Formula & Symmetry & System & Functional & Work function [eV] \\
\hline
delafossite YCuO2 & R-3m & (10-10) surface, 4.1 Å film & PBEsol & 4.57 \\
BaRhCu$_{2}$ (11-20) surface & R3m, No. 160 & 4.3-Å-thick slab & HSE06 & 3.20 \\
Cu$_{2}$I$_{3}$ (010) surface & Cc, No. 9 & 6.1-Å-thick slab & PBEsol & 5.76 \\
NbWPd$_{2}$Si$_{2}$ (010) surface & P2$_{1}$/m, No. 11 & 7.4-Å-thick slab & TM & 4.56 \\
TiVRuSn (110) surface & F-43m, No. 216 & 8.9-Å-thick slab & HSE12s & 4.28 \\
LaRhGe (110) surface & I4$_{1}$md, No. 109 & 12.2-Å-thick slab & BEEF-vdW & 3.63 \\
Mg$_{2}$PtSn (110) surface & P4/mmm, No. 123 & 6.6-Å-thick slab & vdW-DF2 & 4.37 \\
HfZr$_{2}$Zn$_{3}$ (110) surface & P4/mmm, No. 123 & 11.6-Å-thick slab & r²SCAN & 4.16 \\
Ba$_{2}$IrO$_{3}$ (100) surface & Immm, No. 71 & 7.7-Å-thick slab & PBEsol & 3.15 \\
MgHf$_{5}$Ir$_{6}$ (001) surface & Immm, No. 71 & 13.0-Å-thick slab & r²SCAN & 4.53 \\
Pt4Au5 & I4/mmm & (110) surface, 12.1 Å film & HSE06 & 5.62 \\
Pt$_{2}$In$_{3}$ & - & (0001)-oriented slab, ca. 11 Å thick & LDA & 4.30 \\
WMo$_{2}$Ru$_{3}$ (11-20) surface & P-6m2, No. 187 & 6.9-Å-thick slab & GAM & 4.00 \\
CaNiGe (100) surface & P4/nmm, No. 129 & 8.3-Å-thick slab & LDA & 3.50 \\
Heusler GdCu$_{2}$In (110) surface & - & 9.3-Å-thick slab & r²SCAN & 3.48 \\
Ti$_{3}$VCN$_{3}$ (11-20) surface & R3m, No. 160 & 5.9-Å-thick slab & HSE06 & 3.54 \\
Pd$_{5}$CuGa$_{6}$ (010) surface & Cmmm, No. 65 & 13.0-Å-thick slab & PBEsol & 4.79 \\
RuCo$_{6}$ (10-11) surface & R-3, No. 148 & 4.1-Å-thick slab & r2SCAN+rVV10 & 4.38 \\
HfPtAl & P-62m & (10-10) surface, 18.4 Å film & HSE06 & 4.05 \\
SrNi$_{2}$Si$_{2}$N (100) surface & I4/mmm, No. 139 & 7.6-Å-thick slab & r²SCAN & 3.50 \\
HfWO$_{4}$ & - & (100)-oriented slab, thickness ≈ 10 Å, indexed as {110} in the underlying tetragonal cell & PBEsol & 4.81 \\
Ti2TaC2N & P-3m1 & (10-10) surface, 8.0 Å film & WC & 3.72 \\
La$_{3}$Bi$_{2}$Te (100) surface & Immm, No. 71 & 9.2-Å-thick slab & r2SCAN+D3(BJ)-ATM+SOC & 3.10 \\
Mg$_{2}$PdAu$_{6}$ (010) surface & C2/m, No. 12 & 3.9-Å-thick slab & r²SCAN & 4.64 \\